DFT results

At the r2SCAN + harmonic transition-state theory level, an N vacancy near the interface of pseudomorphic Al₀.₂₅Ga₀.₇₅N on GaN(0001) (6.2 Å into the GaN from interface 2, the N face, (000-1), of GaN against Al0.25Ga0.75N, total charge +1, reaction: the N vacancy + H2 → 2 H on its cations) (remark: one path at one site in one model; only H's modes are counted; no tunnelling; not checked against measurements) shows a kinetic isotope effect on the reverse rate, hydrogen over deuterium (at 125 °C) of 1.5 and a kinetic isotope effect on the reverse rate, hydrogen over deuterium (at 400 °C) of 1.4.

At the r2SCAN + harmonic transition-state theory level, near-interface Ge dangling bond (back bonds: 2 Ge, 1 O) in Al₂O₃ on Ge(001) (0.3 Å into the Ge from interface 2, the lower (001) face of Ge against Al2O3, total charge 0, reaction: Ge-H + HF → Ge-F + H2) (remark: one path at one site in one model; the products have a lower arrangement; only H's modes are counted; no tunnelling; not checked against measurements) shows a kinetic isotope effect on the reverse rate, hydrogen over deuterium (at 125 °C) of 2.1 and a kinetic isotope effect on the reverse rate, hydrogen over deuterium (at 400 °C) of 1.9.

According to r2SCAN + harmonic transition-state theory, an O vacancy close to the interface of a HfO₂/SiO₂ gate stack on Si₀.₇₅Ge₀.₂₅(001) biaxially strained to match Si (0.7 Å into the amorphous SiO2 from interface 1, the upper (001) face of Si0.75Ge0.25 against SiO2, total charge 0, reaction: Si-Si + HF → Si-F + H-Si) (remark: one path at one site in one model; the products have a lower arrangement; only H's modes are counted; no tunnelling; not checked against measurements) has a kinetic isotope effect on the reverse rate, hydrogen over deuterium (at 125 °C) of 2.6 and a kinetic isotope effect on the reverse rate, hydrogen over deuterium (at 400 °C) of 1.9.

According to r2SCAN + harmonic transition-state theory, an O vacancy near the interface in HfO₂/SiO₂/Si(110) (0.5 Å into the amorphous SiO2 from interface 1, the upper (110) face of Si against SiO2, total charge +1, reaction: among the atoms of Si-H-Si, a step that breaks Si-H and forms Si-Si and O-H) (remark: one path at one site in one model; a more direct path may be much lower; more than one step, with one saddle converged; the products have a lower arrangement; only H's modes are counted; no tunnelling; not checked against measurements) has a kinetic isotope effect on the reverse rate, hydrogen over deuterium (at 125 °C) of 2.7 and a kinetic isotope effect on the reverse rate, hydrogen over deuterium (at 400 °C) of 1.9.